{"compound": "ordered Sn0.5Si0.5S2", "space_group": "I-4", "method": "r²SCAN", "remark": "doubtful: it includes the strain energy of another functional's geometry", "enthalpy of mixing ΔH_mix from the I-42d end members SnS2 and SiS2 [meV/atom]": -18.19}